At the LDA on r2SCAN+rVV10 geometries level, a ferroelectric o-phase (Pca21) HfO2 (001) layer between two grounded Ta-terminated TaC (111) contacts (8 cation layers, rock-salt TaC strained to match the film, abrupt interfaces, single domain, polarization referenced to cubic fluorite) (remark: not checked against measurements) shows an internal electric field along the film normal (positive along the polarization) of 3.3 MV/cm.
According to dielectric-dependent range-separated hybrid r2SCAN, substitutional O on the Se site in a freestanding puckered SnSe monolayer (remark: one charge is never the lowest in HSE06 (negative U); an unsure charge correction; a charge is only barely stable; such values missed their lab check) has a (+2/+1) defect level above the top of the valence band of 0.22 eV, a (+2/+1) defect level below the bottom of the conduction band of 1.97 eV and an ε(+2/+1) vs. vacuum of -4.86 eV.
At the RPBE on r2SCAN geometries level, V substituting for Ru at the (10-11) coherent twin boundary in Ru (space group P63/mmc, hexagonal) (remark: not checked against measurements; the reference site may not be converged) shows a segregation energy E_seg at the fault-plane site with the smaller atomic volume, negative if segregation is favourable of -0.138 eV.
At the rev-vdW-DF2 level, CH3CH2CH2CH2(ads) → CH3CH2CH2CH(ads) + H(ads) on the Rh(111) surface shows a carbon-hydrogen distance in the activated complex (bond being broken) of 1.58 Å, a TS imaginary mode frequency with a frozen slab (absolute value) of 752 cm⁻¹, a net QTAIM charge on the adsorbate in the transition state of -0.09 e and a change in forward activation energy on including zero-point energy of -0.10 eV.
According to r2SCAN+rVV10, the etch step (*Si)2GeF2 + HF(g) → (*Si)GeF3 + *SiH (HF breaking the Ge-Si back bond; once the site has reacted with 1 F2; Ge in place of the reacting Si atom) on Si(100)-(2×1):F with one F on each dimer atom (1.18 nm^2 surface supercell) has a length of the Ge–F bond formed in the reaction, in the product geometry of 1.70 Å and a length of the Si–H bond formed in the reaction, in the product geometry of 1.49 Å.
At the DD-PBE0 on r2SCAN geometries level, interstitial Cu in amorphous MgSiO3 (q = 0, cell-to-cell mean) (remark: not checked against measurements; a learned potential made the glass) shows an energy barrier to migrate 10 Å from the most stable site of 1.86 eV.
According to rev-vdW-DF2, the surface reaction CH2NH2* → CHNH2* + H* on the Si-terminated PtSi(011) surface (axes b < a < c) (remark: not checked against measurements) has a surface reaction energy ΔE, each adsorbate in its own cell of 0.15 eV.
According to r2SCAN + T-matrix and Boltzmann transport, interstitial W in wurtzite AlN (space group P63mc) (neutral, 1e20 defects/cm³, averaged over directions) (remark: this method missed its lab check) has a lattice contribution to the thermal conductivity at 200 K of 103 W m⁻¹ K⁻¹, a lattice contribution to the thermal conductivity at 400 K of 69.0 W m⁻¹ K⁻¹ and a lattice contribution to the thermal conductivity at 600 K of 54.4 W m⁻¹ K⁻¹.
At the transition-state theory on ωB97M-V//r2SCAN+rVV10 level, the reaction [C2H3O2]* + Ru(tmm)(CO)3 → [C2H3O2]Ru(tmm)(CO)2* + CO (Ru(tmm)(CO)3 = tricarbonyl(trimethylenemethane)ruthenium) at a full inhibitor layer of acetic acid (bound by AcOH + NH2* → C2H3O2* + NH3; 4.3 per nm²) on amorphous Si3N4 film surface with NH2 and NH site densities of 4.3 and 4.3 nm⁻², respectively (supercell area 1.16 nm², p_gas = 10 Pa) (remark: not checked against measurements; an unconfirmed saddle; its edge-sharing tetrahedra may be unusually reactive; one patch of a glass that a learned potential made; the slab has a lower form; with estimated vibrations) shows an Arrhenius activation energy for reaction from the adsorbed state (250 °C) of 1.88 eV, a log k (base 10, k in s⁻¹) for the surface reaction from the adsorbed state at 250 °C of -4.6, a decadic logarithm of the reverse reaction rate constant, k in s⁻¹, at 250 °C of 7.1 and a log10 of the reactive uptake coefficient at 250 °C of -16.3.
According to RPBE//r2SCAN+rVV10, the reaction OH(surface) + 1/2 F2(g) → F(surface) + 1/2 O2(g) + 1/2 H2(g) on a-HfO2 (initially 6.7 OH/nm²) with 0.8 OH/nm² replaced by F (1.20 nm^2 surface supercell) (remark: not checked against measurements; one patch of a glass that a learned potential made) has an average reaction energy from zero to this coverage of -1.13 eV.
At the PBEsol ΔSCF on r2SCAN+rVV10 geometries level, a Cl atom (in ClMoO2; bonded to Mo, and to Zn of the surface) of the adsorbed product of the step MoO2Cl2 → MoO2Cl* + Cl* on pristine wurtzite ZnO(10-10) (at a coverage of 0.75/nm²) (remark: not checked against measurements; the product may have lower forms) shows a Cl 2p3/2 core-electron binding energy shift (ΔCEBE) relative to Cl bound to Mo in an isolated MoO2Cl2 molecule of -2.27 eV.
At the r2SCAN level, (Mg, Ti)-codoped w-AlN with Mg on 16.7% and Ti on 16.7% of cation sites ((0001) film, -2% biaxial strain, one Al32Mg8Ti8N48 SQS) (remark: the same calculation in r2SCAN+rVV10 missed its lab check) shows an electromechanical coupling factor kt² of 5.0 %.
According to r2SCAN-D4//PBE0-D3(BJ), the gas-phase reaction Te(OEt)2 + NH3 → Te(NH2)(OEt) + EtOH (remark: not checked against measurements; the barrier from the reactants' complex may be much higher) has a one-step activation enthalpy at 298 K relative to the separated reactants of 59.4 kJ/mol.
At the PBEsol at r2SCAN's lattice level, interstitial O paired with substitutional Cl on the O site in corundum (Al2O3) (charge +1, C1 symmetry, local vibrational mode: the only one, mainly a stretch of O-O) (remark: its lab check passed, but had no case like this; the structure may be metastable in r2SCAN) shows a ν_harm of 1110 cm⁻¹.
According to ωB97M-V//ωB97X-D3(BJ), the gas-phase dissociative electron attachment e⁻ + WCl5(NHMe) → WCl5 + NHMe⁻ (remark: not checked against measurements) has a thermodynamic threshold energy at 0 K of 1.65 eV.
At the binary-encounter-Bethe (BEB) theory on Hartree-Fock orbitals with an ωB97M-V threshold level, gaseous Ru(C2H4)(CO)2 (name: dicarbonyl(ethylene)ruthenium) (remark: not checked against measurements; Hartree-Fock's electronic state may differ from DFT's) shows a Maxwellian electron-impact ionization rate coefficient at Te = 2 eV of 6.1e-16 m³/s, a Maxwellian electron-impact ionization rate coefficient at Te = 3 eV of 4e-15 m³/s, a Maxwellian electron-impact ionization rate coefficient at Te = 5 eV of 2.2e-14 m³/s and a Maxwellian electron-impact ionization rate coefficient at Te = 10 eV of 1.1e-13 m³/s.